First-principles data

Cd<sub>2</sub>SeTe(110) contacted by Ag by r2SCAN => interface energy E<sub>int</sub> 0.659 J/m2
Si(110) contacted by Rh<sub>2</sub>Si by r2SCAN => interface energy E<sub>int</sub> 0.129 J/m2